Computed values

Formula & Space group & Method & Result \\
\hline
anti-CdI2-type Ti₂O & #164 & DFT-r2SCAN & cell volume per atom 12.1 Å³/atom \\
hexagonal K₄Na₂AsP & #187 & DFT-PBEsol & directionally averaged hole effective mass (harmonic mean) 0.741 m₀; modulus of rigidity (Hill average) 11.26 GPa; Young's modulus (Voigt–Reuss–Hill average) 27.90 GPa; elastic constant C11 36.31 GPa; elastic constant C12 12.07 GPa \\